Relaxed structures from a DFT study of Au on Ga's site in GaP (F-43m)

They can include metastable forms and reference structures, such as a clean host or a free molecule. Learned potentials proposed many of the starting structures, and made any amorphous part.

A periodic cell (AuGa127P128, charge -1, net moment 1 μB), relaxed in HSE06:
256
Lattice="-10.9302 10.9302 10.9302 10.9302 -10.9302 10.9302 10.9302 10.9302 -10.9302" pbc="T T T"
P 9.563 12.296 -9.564
Ga 10.921 8.205 -8.187
P 12.291 6.85 -6.812
P 9.548 9.567 -6.823
Ga 10.921 5.475 -5.458
Ga 8.166 8.212 -5.45
Ga 10.917 10.932 -5.46
Ga 8.183 13.665 -5.467
P 6.829 4.096 -4.098
P 12.293 4.106 -4.097
P 9.548 6.84 -4.096
P 6.785 9.572 -4.091
P 9.545 12.294 -4.096
Ga 5.418 13.656 -2.762
Ga 5.463 2.732 -2.731
Ga 10.931 2.734 -2.732
Ga 16.394 2.734 -2.733
Ga 2.732 5.465 -2.732
Ga 8.19 5.465 -2.727
Ga 13.662 5.472 -2.732
Ga 5.418 8.205 -2.703
Ga 10.917 8.203 -2.73
Ga 8.163 10.93 -2.732
Ga 2.732 16.395 -2.732
P 1.368 1.366 -1.364
P 6.83 1.365 -1.366
P 12.298 1.368 -1.367
P 17.76 1.366 -1.367
P 4.098 4.095 -1.363
P 9.563 4.098 -1.367
P 15.032 4.106 -1.368
P 1.372 6.824 -1.359
P 6.823 6.825 -1.365
P 12.292 6.838 -1.369
P 9.545 9.566 -1.368
P 6.785 12.289 -1.374
P 4.093 15.036 -1.359
P 1.366 17.765 -1.363
P 4.055 9.506 -1.308
P 1.408 12.356 -1.307
Ga 0 0.001 0.002
Ga 5.464 -0.001 0.002
Ga 10.932 -0.002 0
Ga 16.393 0.001 0
Ga 2.735 2.731 0.005
Ga 8.199 2.729 0.001
Ga 13.665 2.738 -0.001
Ga 0.006 5.463 -0.003
Ga 5.467 5.459 0.009
Ga 10.927 5.468 -0.002
Ga 2.747 8.155 0.042
Ga 8.182 8.196 0.002
Ga 5.418 10.9 -0.008
Ga 10.917 10.928 -0.005
Ga 0.047 10.96 -0.007
Ga 8.166 13.648 -0.014
Ga 2.718 13.705 0.043
Ga -0.002 16.402 0.009
Ga 5.459 16.397 -0.003
P 1.363 -1.364 1.373
P 6.832 -1.366 1.366
P 17.759 -1.365 1.364
P 4.101 1.364 1.373
P 9.566 1.365 1.364
P 15.029 1.369 1.363
P 1.365 4.093 1.373
P 6.835 4.091 1.372
P 12.296 4.105 1.361
P -1.359 6.832 1.365
P 4.103 6.791 1.406
P 9.56 6.832 1.366
P 1.372 9.557 1.373
P 6.823 9.563 1.373
P -1.359 12.298 1.373
P 4.093 12.303 1.373
P 9.548 12.294 1.358
P 6.823 15.028 1.365
P 1.361 15.069 1.407
P -1.371 17.769 1.372
Ga 5.468 -2.73 2.736
Ga 16.389 -2.73 2.731
Ga 2.732 0 2.74
Ga 8.204 -0.005 2.733
Ga 13.662 0 2.733
Ga 19.121 0.005 2.733
Ga -0.003 2.73 2.736
Ga 5.474 2.725 2.743
Ga 10.936 2.729 2.732
Ga 16.397 2.741 2.726
Ga -2.729 5.469 2.728
Ga 8.201 5.46 2.737
Ga 13.664 5.49 2.708
Ga 0.006 8.201 2.734
Ga 5.467 8.189 2.739
Ga 10.927 8.2 2.73
Ga -2.726 10.935 2.732
Ga 2.732 10.93 2.733
Ga 8.19 10.925 2.732
Ga -0.002 13.671 2.739
Ga 5.459 13.66 2.734
Ga -2.737 16.4 2.737
Ga 2.734 5.44 2.758
Ga 2.73 16.42 2.758
P 6.835 -4.098 4.1
P 17.753 -4.098 4.1
P 4.103 -1.363 4.105
P 9.571 -1.368 4.093
P 15.023 -1.373 4.092
P 1.361 1.363 4.105
P 6.847 1.363 4.107
P 12.302 1.373 4.092
P 17.754 1.367 4.093
P -1.371 4.098 4.1
P 4.103 4.08 4.118
P 9.572 4.098 4.1
P 15.034 4.139 4.059
P -4.095 6.839 4.094
P 1.365 6.825 4.105
P 6.835 6.826 4.106
P 12.296 6.837 4.093
P -1.364 9.565 4.101
P 4.098 9.561 4.102
P 9.562 9.565 4.1
P -4.098 12.296 4.1
P 1.366 12.3 4.103
P 6.829 12.295 4.101
P -1.371 15.034 4.107
P 4.099 15.035 4.105
Ga 13.648 -2.775 5.423
Ga 13.677 2.774 5.424
Ga 5.468 -5.462 5.467
Ga 16.389 -5.467 5.468
Ga 2.733 -2.721 5.477
Ga 8.212 -2.735 5.463
Ga 5.478 -0.002 5.471
Ga 10.977 -0.03 5.473
Ga 16.348 0.03 5.473
Ga 2.732 2.721 5.477
Ga 8.229 2.718 5.48
Ga -0.003 5.462 5.468
Ga 5.474 5.455 5.473
Ga 10.936 5.466 5.468
Ga -2.731 8.201 5.464
Ga 2.735 8.192 5.466
Ga 8.199 8.197 5.468
Ga 0.002 10.932 5.466
Ga 5.462 10.929 5.466
Ga -2.735 13.664 5.468
Ga 2.73 13.668 5.466
Ga 8.196 13.66 5.464
P 6.832 -6.832 6.832
P 4.103 -4.093 6.835
P 9.571 -4.106 6.83
P 15.023 -4.106 6.825
P 1.359 -1.361 6.837
P 6.85 -1.364 6.834
P 12.338 -1.426 6.772
P 4.106 1.36 6.837
P 9.61 1.358 6.84
P 14.986 1.425 6.774
P -4.107 4.105 6.83
P 1.361 4.092 6.835
P 6.847 4.09 6.834
P 12.302 4.106 6.825
P -1.368 6.832 6.832
P 4.101 6.824 6.833
P 9.566 6.834 6.833
P -4.1 9.565 6.831
P 1.368 9.562 6.832
P 6.83 9.564 6.833
P -1.366 12.297 6.833
P 4.097 12.298 6.832
Ga 10.932 -8.198 8.196
Ga 8.204 -5.465 8.193
Ga 5.478 -2.727 8.196
Ga 10.976 -2.726 8.168
Ga 2.732 0 8.198
Ga 8.232 0 8.198
Au 13.659 0.001 8.197
Ga -0.013 2.727 8.196
Ga 5.478 2.727 8.2
Ga 10.976 2.726 8.228
Ga -2.74 5.465 8.193
Ga 2.732 5.458 8.198
Ga 8.204 5.465 8.203
Ga -5.468 8.198 8.196
Ga 0 8.196 8.197
Ga 5.464 8.196 8.199
Ga 10.932 8.198 8.199
Ga -8.198 10.93 8.198
Ga -2.733 10.93 8.198
Ga 2.732 10.93 8.198
Ga 8.197 10.93 8.198
P 9.566 -6.834 9.563
P 6.847 -4.091 9.561
P 4.106 -1.361 9.558
P 9.61 -1.358 9.556
P 1.359 1.36 9.558
P 6.849 1.364 9.562
P -1.382 4.09 9.561
P 4.103 4.092 9.561
P 9.571 4.105 9.565
P -4.101 6.834 9.563
P 1.363 6.824 9.562
P 6.832 6.832 9.563
P -6.834 9.564 9.566
P -1.366 9.564 9.563
P 4.097 9.562 9.564
P 9.564 9.565 9.564
Ga 8.199 -8.197 10.927
Ga 5.474 -5.455 10.923
Ga 2.732 -2.721 10.919
Ga 8.229 -2.718 10.916
Ga 5.478 0.002 10.925
Ga 2.733 2.72 10.918
Ga 8.212 2.735 10.932
Ga -0.009 5.455 10.923
Ga 5.468 5.462 10.928
Ga -8.2 8.199 10.936
Ga -2.735 8.197 10.927
Ga 2.73 8.192 10.929
Ga 8.196 8.201 10.931
P 6.835 -6.826 12.289
P 4.103 -4.08 12.278
P 1.361 -1.363 12.29
P 6.847 -1.364 12.288
P 4.103 1.363 12.29
P 1.361 4.08 12.278
P 6.835 4.098 12.296
P -6.831 6.837 12.303
P -1.371 6.826 12.289
P 4.099 6.825 12.291
P 1.366 9.561 12.293
Ga 2.73 5.44 13.638
Ga 5.474 -2.725 13.653
Ga 2.732 0 13.656
Ga -0.009 2.725 13.653
Ga 5.468 2.73 13.66
Ga -2.737 5.461 13.658
Ga -0.002 8.189 13.657
P 4.101 -1.365 15.022
P 1.363 1.364 15.022
P -1.371 4.091 15.024
P 4.099 4.093 15.023
P 1.361 6.791 14.989
Ga 5.467 -5.459 16.387
Ga 2.735 -2.731 16.39
Ga 0 -0.001 16.394
Ga 5.464 0.001 16.394
Ga 2.73 2.731 16.39
Ga -0.002 5.458 16.387
P 4.098 -4.095 17.759
P 1.368 -1.366 17.76
P -1.366 1.365 17.762
P 4.097 1.366 17.76
P 1.366 4.095 17.759

A periodic cell (AuGa127P128, charge -2), relaxed in HSE06:
256
Lattice="-10.9302 10.9302 10.9302 10.9302 -10.9302 10.9302 10.9302 10.9302 -10.9302" pbc="T T T"
Ga 10.915 8.212 -8.18
Ga 8.197 10.93 -8.176
P 12.29 6.837 -6.825
P 9.559 9.568 -6.812
P 6.835 12.292 -6.812
Ga 10.915 5.483 -5.451
Ga 8.15 8.21 -5.453
Ga 13.644 8.212 -5.451
Ga 5.477 10.883 -5.453
Ga 5.479 16.377 -5.451
P 6.83 4.106 -4.099
P 12.293 4.103 -4.097
P 15.024 6.834 -4.097
P 9.559 6.851 -4.095
P 6.808 9.541 -4.121
P 12.277 9.568 -4.095
P 4.118 12.292 -4.095
P 6.835 15.009 -4.095
P 4.101 17.757 -4.097
Ga 5.477 8.21 -2.78
Ga 5.466 2.74 -2.736
Ga 10.928 2.74 -2.729
Ga 8.197 5.487 -2.733
Ga 13.671 5.456 -2.724
Ga 10.918 8.21 -2.685
Ga 2.754 10.93 -2.733
Au 8.197 10.931 -2.732
Ga 5.477 13.65 -2.685
Ga 2.724 16.404 -2.724
P 1.366 1.366 -1.365
P 6.834 1.37 -1.37
P 12.296 1.367 -1.366
P 17.764 1.363 -1.363
P 4.101 4.103 -1.368
P 9.564 4.106 -1.366
P 15.039 4.088 -1.365
P 1.37 6.834 -1.368
P 12.315 6.812 -1.364
P 6.835 6.851 -1.37
P 4.118 9.568 -1.37
P 1.373 12.297 -1.366
P 4.079 15.048 -1.364
P 9.586 9.541 -1.344
P 6.808 12.319 -1.343
Ga -0.002 0.003 0.007
Ga 16.396 -0.004 0.007
Ga 2.738 2.738 -0.004
Ga 8.201 2.74 -0.002
Ga 13.668 2.728 0.005
Ga 0.005 5.471 -0.004
Ga 5.479 5.483 -0.015
Ga 10.937 5.468 0.007
Ga 2.75 8.212 -0.015
Ga 8.244 8.21 -0.012
Ga 13.659 8.19 0.007
Ga 0.007 10.934 -0.002
Ga 10.917 10.883 -0.012
Ga 5.476 10.977 -0.012
Ga 2.735 13.67 0.007
Ga 8.15 13.65 -0.012
Ga -0.005 16.401 0.005
Ga 5.457 16.392 0.007
P 6.835 9.568 1.347
P 9.559 12.292 1.347
P 1.363 -1.364 1.371
P 6.831 -1.367 1.366
P 17.761 -1.367 1.373
P -1.366 1.367 1.373
P 4.109 1.368 1.356
P 9.564 1.367 1.366
P 15.031 1.364 1.371
P 1.371 4.104 1.36
P 6.833 4.103 1.364
P 12.301 4.093 1.371
P 4.104 6.837 1.36
P 9.566 6.812 1.386
P 1.37 9.566 1.364
P -1.366 12.296 1.366
P 4.079 12.299 1.386
P 1.36 15.034 1.371
P -1.369 17.764 1.371
Ga 5.459 -2.729 2.738
Ga 2.741 0.009 2.724
Ga 8.197 0 2.732
Ga 13.654 -0.009 2.724
Ga 0.007 2.739 2.736
Ga 5.469 2.738 2.727
Ga 10.935 2.728 2.738
Ga -2.724 5.473 2.724
Ga 2.74 5.473 2.725
Ga 8.206 5.456 2.741
Ga 13.67 5.457 2.74
Ga 0.005 8.202 2.727
Ga 5.479 8.212 2.715
Ga 10.937 8.19 2.729
Ga -2.733 10.93 2.732
Ga 2.723 10.939 2.741
Ga 8.197 10.93 2.711
Ga -0.005 13.668 2.738
Ga 5.457 13.67 2.73
Ga 2.724 16.403 2.74
Ga 16.409 2.718 2.75
P 6.829 -4.089 4.109
P 4.094 -1.364 4.101
P 9.564 -1.366 4.099
P 15.009 -1.369 4.079
P 1.385 1.368 4.079
P 6.83 1.366 4.099
P 12.301 1.364 4.101
P -1.365 4.118 4.079
P 4.104 4.103 4.094
P 9.565 4.088 4.109
P 15.035 4.093 4.105
P -4.098 6.827 4.101
P 1.37 6.837 4.094
P 6.833 6.834 4.094
P 12.301 6.826 4.105
P -1.367 9.563 4.099
P 4.101 9.566 4.094
P 9.564 9.563 4.092
P -4.099 12.297 4.099
P 1.355 12.298 4.109
P 6.83 12.297 4.092
P -1.369 15.034 4.101
P 4.093 15.034 4.105
Ga 5.459 -5.46 5.469
Ga 8.196 -2.727 5.471
Ga 13.665 -2.74 5.458
Ga -0.013 0.047 5.477
Ga 5.457 0.003 5.466
Ga 10.937 -0.004 5.467
Ga -2.686 2.72 5.477
Ga 2.729 2.739 5.458
Ga 8.198 2.726 5.471
Ga 13.68 2.718 5.48
Ga 0.006 5.462 5.458
Ga 5.469 5.471 5.46
Ga 10.935 5.459 5.469
Ga -2.73 8.19 5.467
Ga 2.738 8.202 5.46
Ga 8.201 8.199 5.458
Ga -5.46 10.929 5.471
Ga -0.007 10.931 5.471
Ga 5.466 10.934 5.458
Ga 10.928 10.927 5.458
Ga -2.737 13.67 5.467
Ga 2.726 13.668 5.469
Ga 8.194 13.661 5.458
P 6.831 -6.832 6.83
P 9.564 -4.099 6.831
P 15.009 -4.119 6.829
P 6.827 -1.363 6.835
P 12.303 -1.367 6.831
P -1.344 1.389 6.809
P 4.091 1.367 6.831
P 9.567 1.363 6.835
P 1.385 4.118 6.829
P 6.83 4.098 6.831
P 12.301 4.096 6.833
P -1.366 6.824 6.831
P 4.109 6.842 6.83
P 9.563 6.831 6.83
P -4.096 9.56 6.835
P 1.365 9.563 6.831
P 6.834 9.567 6.828
P -6.832 12.297 6.831
P -1.37 12.3 6.835
P 4.098 12.296 6.83
P 9.56 12.293 6.828
Ga 8.197 -5.465 8.198
Ga 13.654 -5.474 8.189
Ga 5.457 -2.731 8.201
Ga 10.937 -2.731 8.194
Ga 2.71 0 8.198
Ga 8.197 0 8.198
Ga -0.013 2.72 8.15
Ga 5.457 2.731 8.194
Ga 10.937 2.731 8.201
Ga -2.733 5.443 8.198
Ga 2.74 5.473 8.189
Ga 8.197 5.465 8.198
Ga -5.464 8.19 8.201
Ga -0.002 8.19 8.194
Ga 5.471 8.204 8.197
Ga 10.924 8.204 8.199
Ga -8.198 10.93 8.198
Ga -2.733 10.93 8.198
Ga 2.732 10.93 8.198
Ga 8.197 10.93 8.198
Ga 5.471 13.657 8.199
P 9.563 -6.832 9.565
P 6.83 -4.099 9.564
P 4.091 -1.367 9.564
P 9.567 -1.363 9.561
P 1.346 1.362 9.56
P 6.827 1.363 9.561
P -1.371 4.079 9.56
P 4.094 4.096 9.562
P 9.564 4.098 9.564
P -4.1 6.824 9.564
P 1.363 6.826 9.562
P 6.831 6.831 9.565
P 12.286 6.842 9.566
P -6.832 9.563 9.564
P -1.37 9.56 9.561
P 4.099 9.564 9.565
P 9.56 9.567 9.567
Ga 8.201 -8.199 10.937
Ga 5.469 -5.471 10.935
Ga 8.198 -2.727 10.924
Ga 5.457 -0.004 10.929
Ga 2.714 2.718 10.916
Ga 8.196 2.726 10.924
Ga -0.015 5.447 10.916
Ga 5.459 5.459 10.926
Ga -8.204 8.202 10.935
Ga -2.737 8.19 10.929
Ga 2.726 8.192 10.926
Ga 8.194 8.199 10.937
Ga -5.46 10.931 10.924
Ga -0.007 10.929 10.924
P 6.833 -6.834 12.301
P 4.104 -4.104 12.301
P 9.565 -4.089 12.286
P 1.385 -1.369 12.316
P 6.83 -1.366 12.296
P 4.093 1.364 12.294
P -4.102 4.118 12.316
P 1.36 4.093 12.29
P 6.829 4.088 12.286
P -6.837 6.837 12.301
P -1.369 6.826 12.294
P 4.093 6.826 12.291
P 1.355 9.562 12.286
Ga -0.015 2.718 13.645
Ga 5.469 -2.738 13.668
Ga 2.74 -0.009 13.671
Ga 5.459 2.728 13.657
Ga -2.742 5.473 13.671
Ga 2.724 5.457 13.655
Ga 8.188 5.457 13.654
Ga -0.005 8.192 13.657
Ga 5.458 8.19 13.666
P 4.109 -1.368 15.039
P 1.363 1.364 15.024
P -1.369 4.096 15.024
P 4.093 4.093 15.024
P 1.36 6.826 15.024
P 6.829 6.812 15.01
Ga 2.738 -2.738 16.399
Ga 2.726 2.728 16.39
Ga -0.005 5.459 16.39
Ga 5.458 5.468 16.388
P 1.365 -1.366 17.761
P 1.355 4.088 17.76
Ga -0.007 2.726 19.127

A periodic cell (AuGa127P128, net moment 2 μB), relaxed in DD-r2SCAN (10.7% exact exchange):
256
Lattice="-10.8878 10.8878 10.8878 10.8878 -10.8878 10.8878 10.8878 10.8878 -10.8878" pbc="T T T"
P 9.525 9.525 -6.812
Ga 5.444 5.445 -5.444
Ga 8.165 8.166 -5.448
P 6.813 4.088 -4.086
P 12.248 4.085 -4.085
P 4.087 6.813 -4.086
P 9.529 6.808 -4.087
P 6.807 9.53 -4.087
P 4.084 12.249 -4.085
Ga 5.453 2.731 -2.724
Ga 10.887 2.724 -2.722
Ga 16.331 2.72 -2.719
Ga 8.171 5.449 -2.723
Ga 13.608 5.446 -2.724
Ga 2.73 5.454 -2.724
Ga 5.448 8.171 -2.723
Ga 10.889 8.168 -2.725
Ga 2.723 10.888 -2.722
Ga 8.168 10.89 -2.725
Ga 5.446 13.609 -2.724
Ga 2.72 16.332 -2.719
P 6.808 1.364 -1.362
P 12.248 1.363 -1.361
P 4.128 4.129 -1.369
P 9.529 4.086 -1.361
P 14.969 4.084 -1.362
P 1.363 6.808 -1.362
P 6.824 6.824 -1.364
P 12.249 6.807 -1.361
P 4.086 9.529 -1.361
P 9.532 9.532 -1.363
P 1.363 12.249 -1.361
P 6.806 12.249 -1.361
P 4.084 14.97 -1.362
P 1.447 1.448 -1.343
Ga 5.447 0.004 0.002
Ga 10.887 0 -0.001
Ga 8.168 2.725 0
Ga 13.608 2.725 0.001
Ga 2.782 2.782 -0.006
Ga 0.003 5.448 0.002
Ga 10.888 5.447 0.002
Ga 5.472 5.472 0.002
Ga 2.724 8.168 0
Ga 8.177 8.177 0.003
Ga -0.001 10.888 -0.001
Ga 5.447 10.889 0.002
Ga 2.724 13.608 0.001
P 1.367 -1.368 1.369
P 6.807 -1.361 1.36
P 12.247 -1.361 1.36
P -1.369 1.368 1.37
P 4.093 1.374 1.358
P 9.527 1.361 1.36
P 14.968 1.361 1.36
P 1.373 4.094 1.358
P 6.811 4.089 1.362
P 12.248 4.087 1.364
P -1.362 6.807 1.36
P 4.088 6.812 1.362
P 9.53 6.809 1.365
P 1.36 9.528 1.36
P 6.809 9.531 1.365
P -1.362 12.248 1.36
P 4.086 12.249 1.364
P 1.361 14.968 1.36
Ga 5.444 -2.721 2.72
Ga 10.887 -2.721 2.721
Ga 2.721 0.012 2.704
Ga 8.167 -0.001 2.721
Ga 13.607 0.001 2.721
Ga 19.053 -0.012 2.705
Ga 0.012 2.721 2.704
Ga 5.451 2.726 2.724
Ga 10.888 2.722 2.721
Ga 16.33 2.721 2.72
Ga -2.722 5.445 2.72
Ga 8.169 5.446 2.724
Ga 13.608 5.448 2.727
Ga 2.725 5.452 2.724
Ga -0.002 8.168 2.721
Ga 5.446 8.17 2.724
Ga 10.888 8.168 2.73
Ga -2.722 10.887 2.721
Ga 2.721 10.888 2.721
Ga 8.168 10.889 2.73
Ga 0 13.608 2.721
Ga 5.447 13.609 2.727
Ga 2.72 16.331 2.72
Ga -0.013 19.054 2.705
P 6.804 -4.083 4.083
P 12.247 -4.08 4.083
P 4.081 -1.359 4.075
P 9.527 -1.361 4.083
P 14.967 -1.36 4.082
P 1.362 1.362 4.076
P 6.808 1.36 4.082
P 12.248 1.361 4.083
P 17.693 1.359 4.076
P -1.36 4.082 4.075
P 4.084 4.084 4.081
P 9.527 4.081 4.083
P 14.971 4.083 4.083
P -4.084 6.804 4.083
P 1.36 6.808 4.082
P 6.804 6.804 4.083
P 12.249 6.809 4.093
P -1.362 9.527 4.083
P 4.08 9.528 4.083
P 9.528 9.528 4.092
P -4.081 12.248 4.083
P 1.361 12.248 4.083
P 6.809 12.249 4.093
P -1.361 14.967 4.082
P 4.083 14.971 4.083
P 1.358 17.694 4.076
Ga 5.445 -5.445 5.445
Ga 10.888 -5.44 5.444
Ga 2.719 -2.72 5.436
Ga 8.165 -2.722 5.444
Ga 13.608 -2.719 5.444
Ga -0.001 0 5.435
Ga 5.442 0.001 5.44
Ga 10.887 0 5.445
Ga 16.332 -0.001 5.44
Ga -2.72 2.72 5.436
Ga 2.722 2.722 5.439
Ga 8.166 2.719 5.444
Ga 13.61 2.722 5.444
Ga -5.446 5.445 5.445
Ga 0.001 5.443 5.44
Ga 5.442 5.443 5.444
Ga 10.887 5.44 5.444
Ga -2.722 8.165 5.444
Ga 2.719 8.167 5.444
Ga 8.163 8.163 5.446
Ga -5.44 10.889 5.444
Ga -0.001 10.888 5.445
Ga 5.439 10.887 5.444
Ga -2.72 13.609 5.444
Ga 2.721 13.61 5.444
Ga -0.002 16.332 5.44
P 6.805 -6.806 6.81
P 12.256 -6.793 6.801
P 4.081 -4.081 6.801
P 9.526 -4.082 6.806
P 1.36 -1.36 6.799
P 6.802 -1.361 6.803
P 12.248 -1.36 6.806
P -1.361 1.36 6.799
P 4.079 1.358 6.801
P 9.527 1.36 6.806
P -4.082 4.081 6.801
P 1.357 4.08 6.801
P 6.8 4.075 6.801
P 12.249 4.082 6.806
P -6.807 6.806 6.81
P -1.362 6.803 6.803
P 4.074 6.8 6.801
P 9.519 6.794 6.802
P -4.082 9.526 6.806
P 1.359 9.527 6.806
P 6.793 9.519 6.802
P -1.36 12.248 6.806
P 4.081 12.249 6.806
P -6.794 12.257 6.801
Ga 10.912 -8.16 8.18
Ga 8.167 -5.444 8.168
Ga 5.441 -2.721 8.164
Ga 10.887 -2.721 8.167
Ga 2.719 -0.002 8.163
Ga 8.163 0 8.166
Ga -0.003 2.72 8.163
Ga 5.438 2.716 8.165
Ga 10.888 2.721 8.167
Ga -2.722 5.442 8.164
Ga 2.716 5.439 8.165
Ga 8.157 5.434 8.164
Ga -5.445 8.168 8.168
Ga 0 8.164 8.166
Ga 5.434 8.157 8.164
Ga 10.864 8.161 8.181
Ga -8.161 10.912 8.18
Ga -2.721 10.888 8.167
Ga 2.72 10.888 8.167
Ga 8.16 10.864 8.181
P 9.533 -6.803 9.528
P 6.803 -4.082 9.526
P 4.08 -1.361 9.526
P 9.524 -1.361 9.527
P 1.355 1.355 9.525
P 6.801 1.359 9.527
P -1.362 4.081 9.526
P 4.063 4.064 9.524
P 9.524 4.079 9.526
P -4.082 6.804 9.526
P 1.358 6.802 9.527
P 6.759 6.759 9.519
P 12.242 6.803 9.528
P 9.44 9.44 9.546
P -6.803 9.533 9.528
P -1.361 9.525 9.527
P 4.079 9.524 9.526
P 6.802 12.243 9.528
Ga 8.169 -8.169 10.877
Ga 5.442 -5.443 10.886
Ga 2.72 -2.721 10.889
Ga 8.162 -2.72 10.889
Ga -0.001 0 10.891
Ga 5.44 -0.001 10.89
Ga -2.722 2.721 10.889
Ga 2.71 2.711 10.891
Ga 8.162 2.72 10.888
Ga -5.444 5.443 10.886
Ga -0.001 5.44 10.89
Ga 5.415 5.416 10.889
Ga 10.883 5.44 10.89
Ga 8.105 8.106 10.882
Ga -8.17 8.169 10.877
Ga -2.721 8.163 10.889
Ga 2.719 8.163 10.888
Ga 5.44 10.884 10.89
P 6.805 -6.806 12.248
P 6.798 4.076 12.249
P -6.807 6.806 12.248
P 4.075 6.799 12.249
P 9.513 6.794 12.246
P 6.793 9.514 12.246
P 4.082 -4.083 12.251
P 1.36 -1.361 12.253
P 6.801 -1.361 12.252
P -1.362 1.361 12.253
P 4.078 1.357 12.253
P -4.083 4.083 12.251
P 1.357 4.079 12.253
P -1.362 6.801 12.252
Ga 5.439 -2.721 13.615
Ga 2.719 -0.001 13.618
Ga -0.001 2.719 13.618
Ga 5.441 2.718 13.612
Ga -2.721 5.44 13.615
Ga 2.717 5.442 13.612
Ga 8.161 5.436 13.612
Ga 5.435 8.162 13.612
P 4.078 -1.362 14.981
P 1.359 1.359 14.98
P -1.362 4.078 14.981
P 4.083 4.084 14.971
P 6.803 6.804 14.969
Ga -0.001 0 16.348
Ga 2.724 2.725 16.334
Ga 2.712 -2.713 16.352
Ga -2.713 2.713 16.352
P 1.352 -1.352 17.725
P -1.353 1.352 17.725
Au 0 0.001 21.64
